Calculated properties

With PBEsol, we obtain for the band of the skeletal bend at CH bonded to two C and Hf (mixed with the bend of CH bonded to two C and Hf; skeletal bend at Hf bonded to 10 C, Cl and O; the higher in wavenumber of 2 such; 4 modes per cell) at the reacting site after the step O-H* + HfCp2Cl2 → O-Hf(C5H5)2Cl* + HCl on (101)-oriented alpha-cristobalite SiO2 with 4.9 Q3 Si-OH surface sites per nm² (cell area 1.6 nm²) (remark: not checked against measurements; the product may have lower forms) a surface-normal component of the infrared intensity per cell of 1.6 km/mol.